Computed values

Formula  Symmetry  Theory  Computed least direct gap by G0W0 with spin-orbit coupling [eV]  Computed excess of the least direct gap over the band gap by G0W0 with spin-orbit coupling [eV]
Rb2Na4Ba6Sr3Te12  R3  G0W0@r2SCAN (with r2SCAN's spin-orbit coupling added)  3.59  0.00
Bi2Ge2O7  C2/m  G0W0@r2SCAN (with r2SCAN's spin-orbit coupling added)  3.33  0.00
CsAg2VSe3S  Ama2  G0W0@r2SCAN (with r2SCAN's spin-orbit coupling added)  2.05  0.06
In2MoO6  P42/mnm  G0W0@r2SCAN (with r2SCAN's spin-orbit coupling added)  2.40  0.00
Rb2Pd2S3  Fmmm  G0W0@r2SCAN (with r2SCAN's spin-orbit coupling added)  2.39  0.19
Zn2RuCl6  C2/m  G0W0@r2SCAN (with r2SCAN's spin-orbit coupling added)  3.77  0.00
ScGa3O6  Pna21  G0W0@r2SCAN (with r2SCAN's spin-orbit coupling added)  5.65  0.04
Ge5O(AsO4)6  R-3  G0W0@r2SCAN (with r2SCAN's spin-orbit coupling added)  6.11  0.00